Simulation summary

crystal & case & theory & shortest bond from adsorbate N to surface Mo [Å] & longest C-C bond length within the adsorbate [Å] & C-N bond length within the adsorbate [Å] \\
\hline
(CH$_{3}$)$_{3}$CNH$_{2}$ adsorbed on the Mo(110) surface precovered with 3.6 × 10^14 PF$_{3}$/cm² & cell cross-section 1.12 nm^2 & rev-vdW-DF2 & 2.31 & 1.54 & 1.52 \\